Calculated properties

| Formula | Symmetry | System | Functional | Remark | Result |
|---|---|---|---|---|---|
| Ti₃AlIr₄Co₁₆ | #215 | - | GGA-PBEsol | - | magnetic moment per atom 1.00 Bohr magnetons per atom |
| Nb₈NiPt₃ | #12 | - | optPBE-vdW | - | enthalpy of formation -0.35 eV atom⁻¹ |
| CsCl-type RhIn | - | Ga_In, substitution level 1/16 | PBEsol+DMFT | - | largest paramagnetic-state d-shell local moment at long times 0.089 μ_B; largest equal-time local magnetic moment of any d shell 1.148 μ_B |
| Y₃PdAg₂ | #123 | (110)-oriented surface, film thickness 5.0 Å | HSE | doubtful: it includes the strain energy of another functional's geometry | surface energy σ 0.99 J/m² |
| Ti₂WCu | #123 | neutral Oᵢ, pure-element reservoirs, 32-atom supercell | r²SCAN+rVV10 | - | ΔEf -4.00 eV |
| Mg₄In₃ | #176 | (0001)-oriented surface, film thickness 7.9 Å | r²SCAN | - | workfunction 3.83 eV |
| ordered CsSnCl₂.₅I₀.₅ | #38 | - | HSE | - | calculated max. energy gap near EF 2.045 eV; calculated energy separation between the highest filled and lowest empty states 2.045 eV |
| MgHf2Pd9 | P4/mmm | - | r²SCAN | - | a 3.971 angstrom; c-axis length 11.89 angstrom |
| Hf₄NiGe₄ | #12 | - | r²SCAN | - | enthalpy of formation -0.69 eV atom⁻¹ |
| ordered SrAl₀.₂₅In₀.₇₅ | #6 | - | WC | - | electronic DOS in a window of about ±0.4 eV centered on the Fermi energy 0.400 states/eV per atom |
| Sc₂TiRu₃Si₃ | #38 | (010)-oriented surface, film thickness 5.8 Å | rev-vdW-DF2 | - | electronic DOS in a window of about ±0.2 eV centered on the Fermi energy 0.887 states/eV per atom |
| K₃NbSeTe₃ | #160 | - | DD-r²SCANH | - | calculated max. energy gap near EF 2.220 eV; calculated energy separation between the highest filled and lowest empty states 2.220 eV |
| Sn₃GeRuP₄ | #1 | - | HSE | - | Sn–neighbour distance averaged over the 4 closest atoms 2.555 angstrom |
| SrTiO₃ | #167 | Ba_Sr, substitution level 1/8 | LDA | doubtful: it includes the strain energy of another functional's geometry | substitution energy 0.39 eV |
| Ag2HgGeSTe3 | Cm | P substituting for S, 1 in 4 | GGA-PBEsol | - | calculated energy separation between the highest filled and lowest empty states 0.000 eV |
| Sc2RhPd | Immm | - | PET-MAD-S 1.6 (machine-learned potential) | - | bulk elastic modulus 123 GPa |
| InB₃N₄ | #156 | (11-20)-oriented surface, film thickness 4.1 Å | r²SCAN | - | EA 4.50 eV |
| V₅GaAl₂ | #139 | (100)-oriented surface, film thickness 7.3 Å | LDA | doubtful: it includes the strain energy of another functional's geometry | surface energy σ 2.26 J/m² |
| Ba5Mg4In4 | C2/m | (101) surface, 14.1 Å film | TM | - | calculated energy gap 0.00 eV |
| AgFeI₄ | #82 | - | GGA-PBEsol | not the ground state; doubtful: the moment doesn't fit the electron count, so bands are partly filled on this k-mesh | calculated energy separation between the highest filled and lowest empty states 0.000 eV |
| Ti₂PtAl₃ | #65 | (010)-oriented surface, film thickness 12.0 Å | GGA-PBEsol | - | electronic DOS in a window of about ±0.2 eV centered on the Fermi energy 0.832 states/eV per atom |
| LaIrPdAs₂ | #129 | Zr_La, substitution level 1/8 | optB88-vdW | - | electronic DOS in a window of about ±0.4 eV centered on the Fermi energy 0.437 states/eV per atom |
| AgAsO₃ | #12 | (110)-oriented surface, film thickness 16.3 Å | HISS | - | ionization potential (IP) 7.65 eV |
| Hf₃C₂O | #12 | - | v2-sregTM | - | calculated energy gap 0.00 eV |